| formula | space group | case | method | remark | result |
|---|---|---|---|---|---|
| BaCaAu₂As₂ | P3̄m1, no. 164 | neutral Vac_Au, 24 atoms per supercell, pure elements as reference | DFT-HSE06 | doubtful: it includes the strain energy of another functional's geometry | defect formation enthalpy ΔH_f 0.7 eV |
| SrAl2TiO6 | C2/c | (001) surface, 8.3 Å film | MACE-MPA-0 (machine-learned potential) | - | surface energy 1.0 J/m2 |
| Mg₂AgGaSe₄ | I4̄2m, no. 121 | (100) facet, t_film = 6.0 Å | DFT-HSE06 | - | electron affinity χ 4.1 eV |
| Y6AlSb2 | P-62m | - | PET-OMAD-S (machine-learned potential) | - | formation energy from the elements -0.7 eV/atom |
| Ni₃Cd₄ | I4/mmm, no. 139 | - | PET-OMat-S (machine-learned potential) | - | formation energy from the elements 0.0 eV/atom |
| Ga₃Al₂N₂P₃ | Cm, no. 8 | - | DFT-HSE06 | - | atomic volume 16 Å3/atom |
| HfZr₂Ti₂N₅ | I4mm, no. 107 | (110) facet, t_film = 8.9 Å | SevenNet-l3i5 (machine-learned potential) | - | surface energy 1.3 J/m2 |
| In₃Ga₂Te₅ | C2/m, no. 12 | neutral Te_In (site 2 of 2), periodic cell with 30 atoms | HISS | - | density of electronic states g(E) within roughly 0.4 eV on either side of the Fermi level 0.350 states/eV per atom |
| ThSe₂Cl₂ | C2/m, no. 12 | 2D sheet, layer count 3 | r²SCAN+D3(BJ) | - | computed minimum direct energy gap 1.644 eV |
| Ca₂Rh₃P | R3̄m, no. 166 | neutral Ca_Rh, periodic cell with 24 atoms | vdW-DF-C09 | - | density of electronic states g(E) within roughly 0.4 eV on either side of the Fermi level 0.489 states/eV per atom |
| Ta₂Pd₉Te | P4/mmm, no. 123 | - | DFT-r2SCAN | - | density of electronic states g(E) within roughly 0.4 eV on either side of the Fermi level 0.416 states/eV per atom |
| BaNiO₂ | Cmcm, no. 63 | (100) facet, t_film = 14.1 Å | GAM | - | vacuum work function 3.1 eV |
| SrMgAl₄ | P6/mmm, no. 191 | (101̄0) facet, t_film = 4.0 Å | r²SCAN+SOC | - | computed E_g 0.0 eV |
| HMnOCl | Cmc2₁, no. 36 | Zn_Mn, 1 out of 8 | DFT-r2SCAN | - | a-axis length 3.474 Å; lattice parameter b 6.005 Å; lattice parameter c 10.30 Å; average of the 3 shortest interatomic distances from the doping site 2.090 Å; relative change in volume per atom -0.836 % |
| NdNiSb₂ | P4/nmm, no. 129 | - | DFT-HSE06 | - | magnetic moment per atom 0.8 Bohr magnetons per atom |
| Cs2FeF6 | P-3m1 | (11-20) surface, 9.1 Å film | DFT-PBEsol | - | electron affinity χ 5.6 eV |